Calculated properties

PbSe2 [I4/mcm, tetragonal], (100)-oriented surface, d_slab = 9.6 Å | WC (remark: doubtful) | electron work function: 4.73 eV
Au2Bi2NaRb3 [Pm, monoclinic] | PET-OMat-S+D3(BJ) (machine-learned potential) | V/N: 35.0 A^3/atom
Sn2HfF8, sheet | HISS | calculated width of the largest electronic gap close to EF: 6.300 eV | calculated electronic gap between occupied and empty levels: 6.300 eV
GaLaRh [P-62m, hexagonal] | PET-MAD-S 1.6 (machine-learned potential) | lowest Γ-point phonon frequency excluding acoustic modes (imaginary reported as negative): 36.21 cm-1